Simulation summary

Crystal, Space group, Case, Theory, Remark, Result
orthorhombic Sr3LiAs2H, Pnma, temperature: 600 K, r2SCAN meta-GGA, -, median phonon MFP for thermal transport 10 nm; κ-weighted median phonon speed 2.3 km/s; τ_median of heat-conducting phonons 4.0 ps
orthorhombic Sn3SbF9, Pbcm, -, r2SCAN meta-GGA, -, root-mean-square displacement of tin atoms along a at 298 K 0.147 angstrom; rms vibrational amplitude of Sn in the b direction at 298 K 0.139 angstrom; Sn c-axis RMS displacement at 298 K 0.143 angstrom; root-mean-square displacement of antimony atoms along a at 298 K 0.143 angstrom; rms vibrational amplitude of Sb in the b direction at 298 K 0.123 angstrom; Sb c-axis RMS displacement at 298 K 0.133 angstrom
monoclinic YSe2, P2_1/c, -, HSE06 + SOC, -, Seebeck coefficient S of the undoped material in its most conductive direction at room temperature 730 μV/K; Seebeck coefficient S of the undoped material in its most conductive direction at 600 K 433 μV/K; Seebeck coefficient S of the undoped material in its most conductive direction at 900 K 333 μV/K; undoped Seebeck coefficient along the second-best conducting direction at room temperature 387 μV/K; undoped Seebeck coefficient along the second-best conducting direction at 600 K 229 μV/K; undoped Seebeck coefficient along the second-best conducting direction at 900 K 174 μV/K
hexagonal Ga2Mo2C, P6_3/mmc, -, r2SCAN meta-GGA, -, vibrational free energy at 50 K 48 meV atom⁻¹; vibrational free energy at 100 K 45 meV atom⁻¹; vibrational free energy at 200 K 31 meV atom⁻¹; vibrational free energy at 298 K 7 meV atom⁻¹; vibrational free energy at 600 K -105 meV atom⁻¹; vibrational free energy at 1000 K -311 meV atom⁻¹
tetragonal MnZrAs2O8, I-4m2, -, r2SCAN+U, -, "maximum phonon frequency 953 cm⁻¹; ω_LO,max at Γ 925 cm⁻¹; ⟨ω_ph⟩ 398 cm⁻¹; Debye temperature from the mean lattice vibrational frequency 764 K; largest gap in the phonon spectrum 233 cm⁻¹; zero-point energy 74.0 meV atom⁻¹"
orthorhombic Mn2HPO3F2, Pnma, -, r2SCAN+U, -, vibrational free energy at 50 K 91 meV atom⁻¹; vibrational free energy at 100 K 89 meV atom⁻¹; vibrational free energy at 200 K 80 meV atom⁻¹; vibrational free energy at 298 K 63 meV atom⁻¹; vibrational free energy at 600 K -20 meV atom⁻¹; vibrational free energy at 1000 K -183 meV atom⁻¹
tetragonal ZrP2S6, P4_2/m, -, r2SCAN meta-GGA, -, Fröhlich coupling constant α_h 1.3; electron polaron coupling constant α 1.1
beta-As2Te3, -, electron carriers, HSE06 + SOC, -, thermopower at room temperature for a doping level of 1e+18 cm⁻³ -377 μV/K; thermopower at room temperature for a doping level of 1e+19 cm⁻³ -198 μV/K; thermopower at room temperature for a doping level of 1e+20 cm⁻³ -90 μV/K; thermopower at room temperature for a doping level of 1e+21 cm⁻³ -40 μV/K
hexagonal In3CuPd2La3, P-62m, -, r2SCAN meta-GGA, -, superconducting gap Δ 0.053 meV; London penetration depth λ_L 72 nm; coherence length 1200 nm; renormalized Sommerfeld coefficient γ_0(1 + λ_ep) 17 mJ/(K² mol of formula units); N(E_F) for both spins 0.57 per eV per atom; Drude plasma frequency 3.3 eV
tetragonal V2BiYO8, I-4m2, -, r2SCAN meta-GGA, signs depend on the cell's orientation, linear electrooptic coefficient r13 (electronic only) -0.61 pm/V; linear electrooptic coefficient r51 (electronic only) -0.48 pm/V
HfZrO4, I41md, -, r2SCAN meta-GGA, -, relative change in cell parameter a (%) for a relative volume change of 1% 0.40; percentage lattice strain Δc/c at 1% volume dilatation 0.20
Cu2WO5, C2/m, -, r2SCAN and HSE06, -, high-frequency relative permittivity 3.81; ionic contribution to the dielectric constant 4.26; refractive index n 1.95; birefringence δ 0.134; optical reflectivity at photon energies below E_g 0.104; electronic polarisability 12.4 Å³ per formula unit
α-Hg3S2Cl2, -, -, r2SCAN+rVV10, -, ΔH_f -0.6 eV/atom
orthorhombic BeSiAsP, I2_12_12_1, free holes, r2SCAN + SOC, -, maximum power factor per unit relaxation time (PF/τ) for Seebeck magnitudes ≥ 100 μV/K at room temperature 11 ×10¹⁰ W/(m K² s)
Rb2TeI6, Fm-3m, electrons, HSE06 + SOC, -, thermopower at 900 K for a doping level of 1e+18 cm⁻³ -592 μV/K; thermopower at 900 K for a doping level of 1e+19 cm⁻³ -394 μV/K; thermopower at 900 K for a doping level of 1e+20 cm⁻³ -204 μV/K; thermopower at 900 K for a doping level of 1e+21 cm⁻³ -50 μV/K
rhombohedral MgBa2B6O12, R-3, temperature: 300 K, r2SCAN meta-GGA, -, median phonon MFP for thermal transport 29 nm; κ-weighted median phonon speed 3.1 km/s; τ_median of heat-conducting phonons 7.0 ps